Crystal  Symmetry  Case  Method  Result
Au₂S  Pn3̄m  temperature: 600, bands: hse06, carriers: holes, doping: 19  AMSET without the carriers' screening of phonons (r2SCAN's bands fitted to HSE06's, with spin-orbit coupling)  polar optical phonon scattering rate of holes in the pure crystal at 600 K 12.9 per ps; AMSET thermopower at 600 K for 10¹⁹ cm⁻³ hole doping 340 μV K⁻¹
ZnSb₂  P2₁/c  temperature: 600, bands: hse06, carriers: holes, doping: 19  AMSET without the carriers' screening of phonons (r2SCAN's bands fitted to HSE06's, with spin-orbit coupling)  polar optical phonon scattering rate of holes in the pure crystal at 600 K 18.0 per ps; AMSET thermopower at 600 K for 10¹⁹ cm⁻³ hole doping 329 μV K⁻¹
MgSb₂  I4₁22  temperature: 600, bands: hse06, carriers: holes, doping: 19  AMSET without the carriers' screening of phonons (r2SCAN's bands fitted to HSE06's, with spin-orbit coupling)  polar optical phonon scattering rate of holes in the pure crystal at 600 K 54.4 per ps; AMSET thermopower at 600 K for 10¹⁹ cm⁻³ hole doping 437 μV K⁻¹
tetradymite-type Bi2Te2Se  R-3m  temperature: 600, bands: hse06, carriers: holes, doping: 19  AMSET without the carriers' screening of phonons (r2SCAN's bands fitted to HSE06's, with spin-orbit coupling)  polar optical phonon scattering rate of holes in the pure crystal at 600 K 124.4 per ps; AMSET thermopower at 600 K for 10¹⁹ cm⁻³ hole doping 248 μV K⁻¹
AgCuWTe₄  I222  temperature: 600, bands: hse06, carriers: holes, doping: 19  AMSET without the carriers' screening of phonons (r2SCAN's bands fitted to HSE06's, with spin-orbit coupling)  polar optical phonon scattering rate of holes in the pure crystal at 600 K 27.2 per ps; AMSET thermopower at 600 K for 10¹⁹ cm⁻³ hole doping 430 μV K⁻¹
Ag₃Sn₂Ge₃P₆  I4̄3m  temperature: 600, bands: hse06, carriers: holes, doping: 19  AMSET without the carriers' screening of phonons (r2SCAN's bands fitted to HSE06's, with spin-orbit coupling)  polar optical phonon scattering rate of holes in the pure crystal at 600 K 21.0 per ps; AMSET thermopower at 600 K for 10¹⁹ cm⁻³ hole doping 391 μV K⁻¹
Nb₂SiTe₄  P2₁/c  temperature: 600, bands: hse06, carriers: holes, doping: 19  AMSET without the carriers' screening of phonons (r2SCAN's bands fitted to HSE06's, with spin-orbit coupling)  polar optical phonon scattering rate of holes in the pure crystal at 600 K 18.9 per ps; AMSET thermopower at 600 K for 10¹⁹ cm⁻³ hole doping 302 μV K⁻¹; thermoelectric power factor (PF) anisotropy ratio, best/worst axis, with hole doping optimized for the best axis (AMSET, T = 600 K) 2.0
AuSbTe  C2/c  temperature: 600, bands: hse06, carriers: holes, doping: 19  AMSET without the carriers' screening of phonons (r2SCAN's bands fitted to HSE06's, with spin-orbit coupling)  polar optical phonon scattering rate of holes in the pure crystal at 600 K 12.7 per ps; AMSET thermopower at 600 K for 10¹⁹ cm⁻³ hole doping 303 μV K⁻¹